When the reaction Si-O + HCl → Si-Cl + H-O of one molecule with one Si-O bond in amorphous SiOCN with 11% H (modelled as Si40O40N18C10H14) (at one 1.62 Å bond picked as typical, with the attacked Si bonded to 3 O and 1 N, and the leaving O to 2 Si at an angle of 120° to the bond) is calculated with PBE0-D3(BJ) on r2SCAN+rVV10 geometries (remark: the glass is a bond-switching model), the calculated band gap at Γ of the host cell before the molecule is added is 6.67 eV and the calculated Γ-point band gap of the supercell in the pre-reaction complex is 6.68 eV.
When the reaction Ge-Se + HCl → Ge-Cl + H-Se of one molecule with one Ge-Se bond in amorphous GeSe2 (at one 2.4 Å bond picked for a low product, with the attacked Ge bonded to 4 Se, and the leaving Se to 2 Ge at an angle of 79° to the bond) is calculated with r2SCAN+rVV10 (remark: a learned potential made the glass; the highest of 3 saddles), the calculated zone-centre energy gap of the cell at the reaction's saddle point is 1.16 eV.
When the reaction Ti-O + HCl → Ti-Cl + H-O of one molecule with one Ti-O bond in glassy SrTiO3 (Ti–O scission at a site chosen as representative, 2.12 Å bond, target Ti bound to 5 O, leaving-group O shared by 2 Ti and 2 Sr at 97°, 100° and 134° to the cleaved bond) is calculated with PBE0-D3(BJ) on r2SCAN+rVV10 geometries (remark: a learned potential made the glass; the molecule falls apart with no barrier), the calculated product-state energy gap of the cell at the Gamma point is 5.44 eV.
We ran PBE0-D3(BJ) on r2SCAN+rVV10 geometries on the reaction Al-O + CH3OH → Al-OCH3 + H-O of one molecule with one Al-O bond in glassy LaAlO3 (at one 1.78 Å bond picked for a low transition state and for a low product, with the attacked Al bonded to 4 O, and the leaving O to 3 Al and 1 La at angles of 91°, 92° and 175° to the bond) (remark: a learned potential made the glass) and found that its calculated band gap at Γ of the host cell before the molecule is added is 6.04 eV and its calculated Γ-point band gap of the supercell in the pre-reaction complex is 6.09 eV.
When the reaction Zr-O + HBr → Zr-Br + H-O of one molecule with one Zr-O bond in glassy Zr2Al2O7 (for one 2.17 Å bond chosen as representative, with 8 O around the Zr under attack and 1 Al plus 2 Zr around the leaving O, at 97° and 112° to the bond) is calculated with PBE0-D3(BJ) on r2SCAN+rVV10 geometries (remark: a learned potential made the glass; the molecule splits at another bond first; the attacked bond doesn't fully break), the calculated product-state energy gap of the cell at the Gamma point is 5.94 eV.
When the reaction Si-O + HCl → Si-Cl + H-O of one molecule with one Si-O bond in amorphous Si4O5N2 (at one 1.61 Å bond picked as typical, with the attacked Si bonded to 2 O and 2 N, and the leaving O to 2 Si at an angle of 167° to the bond) is calculated with PBE0-D3(BJ) on r2SCAN+rVV10 geometries (remark: a learned potential made the glass), the calculated band gap at Γ of the host cell before the molecule is added is 6.07 eV, the calculated Γ-point band gap of the supercell in the pre-reaction complex is 6.14 eV and the calculated product-state energy gap of the cell at the Gamma point is 6.13 eV.
When the reaction C=C + HCl → C(Cl)-CH of one molecule with one C=C bond in C96H54 model of a-C:H at 36 at% H (typical C=C site, d = 1.32 Å, attacked C bonded to 3 C, opposite C bonded to 3 C at 116° and 126° to the C=C bond) is calculated with r2SCAN+rVV10 (remark: the glass is a bond-switching model), the calculated band gap at Γ of the host cell before the molecule is added is 2.04 eV, the calculated Γ-point band gap of the supercell in the pre-reaction complex is 1.95 eV, the calculated zone-centre energy gap of the cell at the reaction's saddle point is 1.20 eV and the calculated product-state energy gap of the cell at the Gamma point is 1.93 eV.